Computed values

AgAlSnSe4 (I-4) | DD-RSH-CAM | computed Eg^dir 2.448 eV
PbSnTe2 (No. 160) | HISS | computed Eg^dir 1.468 eV
MgSnF6 (R-3) | GGA-PBEsol | computed Eg^dir 5.195 eV
La2O3 (No. 148) | HSE | computed Eg^dir 5.228 eV; vs experimental value: La2O3 (C-form, Ia-3): optical gap = 5.6 eV (film, onset of strong absorption, UV absorption edge)
MgZnI3Br (No. 1) | LDA | computed Eg^dir 2.916 eV
ZnCd3Te4 (No. 160) | HSE12s | computed Eg^dir 1.636 eV
MgCdSe2 (No. 160), -2.4% uniaxial strain along [0001] | GGA-PBEsol | computed Eg^dir 1.256 eV
HfW2O8 (No. 164) | DD-r2SCANH | computed Eg^dir 6.865 eV
ScBiO3 (Cc), +1.5% biaxial strain in the (001) plane | LDA | computed Eg^dir 2.667 eV
CaGa2P2O7 (R32), on the lattice of CaGa2As2O7 | RS-DDH | computed Eg^dir 5.920 eV
NaAu3TiS4 (P-43m) | M08-SO | computed Eg^dir 3.896 eV
delafossite CuInO2 (R-3m), +1.5% uniaxial strain along [11-20], other dimensions held | HSE | computed Eg^dir 2.577 eV | strain-induced change in total energy 1.810 meV atom⁻¹ | σ (uniaxial, tension positive) 2.782 GPa